Simulation summary

ωB97X-D3(BJ) gives gaseous GeMe3(dmp) (name: (3-dimethylaminopropyl)trimethylgermane) a largest C-Ge-N angle of 139 degrees.